Calculated properties

crystal & space group & measured & theory & formation energy [eV/atom] \\
\hline
intermetallic ThRh₃ & #221 & formation enthalpy = -321.7 kJ/mol (cubic, 298 K) & PET-OMATPES (a learned potential that was trained on r2SCAN), at its own relaxed structure and not DFT's & -0.7 \\
CsCl-type PdLu & - & - & PBE+D3 & -0.9 \\